Task: estimate the r2SCAN on HSE06 geometries result for N(O)–v(O) in m-zirconium dioxide (charge 0, spin 1/2, on the O site with 4 Zr at a mean 2.21 Å and the O site with 3 Zr at a mean 2.09 Å, about C1 symmetry, nucleus: Zr with 6 O at 2.08 to 2.28 Å and 1 N at 2.21 Å, 6.23 Å from the atom with the most spin) (remark: hardly checked against measurements for such a metal; much of the isotropic part may be the PAW potential's error; the isotropic part is numerically unsure by about 3 MHz; the orbital term is left out, and may be large; the isotropic part lacks core polarization; in a test radical the isotropic part was over 25% off the all-electron value).
Answer: isotropic ⁹¹Zr hyperfine coupling a -9.86 MHz

Task: estimate the PBEsol on HSE06 geometries result for F on O's site next to interstitial H in HfZrO4 (Pc) (polar orthorhombic phase, Hf and Zr in alternate (001) planes, charge -1, spin 1/2, on the O site with 1 Hf and 2 Zr at a mean 2.11 Å, about C1 symmetry, nucleus: Zr with 1 H at 2.04 Å, 6 O at 2.06 to 2.55 Å and 1 F at 2.50 Å, 3.51 Å from the atom with the most spin) (remark: hardly checked against measurements for such a metal; this charge is never the stable one; much of the isotropic part may be the PAW potential's error; the isotropic part is numerically unsure by about 3 MHz; the orbital term is left out, and may be large; the isotropic part lacks core polarization).
Answer: isotropic ⁹¹Zr hyperfine coupling a 6.49 MHz